When CsPbClI2 [P4/mmm, No. 123] is calculated with MACE-MPA-0 (machine-learned potential), the bulk modulus B is 17 GPa.